Simulation summary

a bilayer of HfSSe (S-Hf-Se from the bottom) on HfSSe (Se-Hf-S from the bottom) in AcB CaB stacking (sites lettered from the bottom, anions in capitals) was studied in HSE06 on r2SCAN+rVV10 geometries (remark: not checked against measurements), where its V<sub>top</sub> − V<sub>bottom</sub> (mean electrostatic potential at each layer's atoms) equals -2.2 mV. a bilayer of ZrSSe (S-Zr-Se from the bottom) on ZrSSe (Se-Zr-S from the bottom) in AcB CaB stacking (sites lettered from the bottom, anions in capitals) was studied in HSE06 on r2SCAN+rVV10 geometries (remark: not checked against measurements), where its V<sub>top</sub> − V<sub>bottom</sub> (mean electrostatic potential at each layer's atoms) equals 4.3 mV.